* amorphous Ga-Zn oxide (Ga:Zn = 1:1), O atom (of a hydroxyl; neighbours Ga at 1.98 Å (which has 5 O), Zn at 1.98 Å (4 O), Zn at 2.00 Å (4 O); H at 1.019 Å; 1.02 Å from the defect) at interstitial H (charge +1; as a hydroxyl; nearest metals Zn at 2.3 Å, Ga at 2.3 Å, Zn at 2.4 Å, Ga at 2.6 Å and Ga at 2.6 Å), 1 eV broadening, energy scale calibrated to ZnO's measured peak: r2SCAN with a full core hole (remark: not checked against measurements; a learned potential made the glass) O K-edge peak absorption cross section (single peak) 1.78 Mb
* amorphous Ga-Zn mixed oxide with a molar Ga-to-Zn ratio of 2:1, O atom (neighbours Ga at 1.88 Å (which has 4 O), Ga at 1.92 Å (4 O), Zn at 2.05 Å (4 O), Zn at 2.11 Å (4 O)), defect-free, quenched sample 6, 1 eV broadening, energy scale calibrated to ZnO's measured peak: LAK with a full core hole on r2SCAN geometries (remark: not checked against measurements; a learned potential made the glass) O K-edge absorption cross section at the 1st of 2 peaks 1.15 Mb, O K-edge absorption cross section at the 2nd of 2 peaks 1.11 Mb